Computed values

Q: What does PBEsol ΔSCF on r²SCAN geometries give for an O atom (bonded to 3 Ti at 2.03 to 2.64 Å and 2 Hf at 2.14 to 2.27 Å; 2.3 Å from the defect's centre; 1.5 Å into the orthorhombic Hf0.5Zr0.5O2 from the electrode's outer plane that the polarization points towards) at F on O's site (2.0 Å into the orthorhombic Hf0.5Zr0.5O2 from the electrode's outer plane that the polarization points towards) in a stack of orthorhombic-phase Hf0.5Zr0.5O2 with TiN(111) top and bottom electrodes and 5.6 O atoms added per nm² (remark: atoms' shifts narrowly missed their lab check; one small model of the interface; the oxide has a head-to-head domain wall)?
A: The O 1s binding energy shift with respect to the same atom without the defect is -0.29 eV, the O 1s initial-state shift referenced to the same atom without the defect is -0.38 eV and the final-state (screening) contribution to the O 1s binding energy shift relative to the same atom in the defect-free structure is 0.09 eV.

Q: What does r²SCAN+rVV10 + spin-orbit coupling give for free-standing 1T-SnSe2 monolayer with Sn at the Se site (remark: the same atoms are lower as another defect; such values missed their lab check)?
A: The E(2+/+) - E_VBM is -0.13 eV, the E_CBM - E(2+/+) is 1.21 eV and the (+2/+1) transition level referenced to vacuum is -6.42 eV.